{"formula": "Zr6NO", "sg": "R-3, #148", "case": "neutral missing Zr atom, 32-atom supercell, referenced to the pure elements", "xc": "DFT-r2SCAN", "defect formation energy [eV]": 3.48}
{"formula": "RuAgCuO4", "sg": "Imma, #74", "case": "neutral Ag on the Ru site, 28-atom supercell, referenced to the pure elements", "xc": "r²SCAN+D3(BJ)-ATM", "remark": "doubtful: it includes the strain energy of another functional's geometry", "defect formation energy [eV]": 3.78}
{"formula": "MnPd6In", "sg": "P4/mmm, #123", "case": "neutral missing In atom, 32-atom supercell, referenced to the pure elements", "xc": "SevenNet-0 (machine-learned potential)", "defect formation energy [eV]": 2.96}
{"formula": "W3MoC4", "sg": "P-6m2", "case": "neutral C vacancy (next to 3 Mo and 3 W), 32-atom cell, from the pure elements", "xc": "optPBE-vdW", "defect formation energy [eV]": 2.56}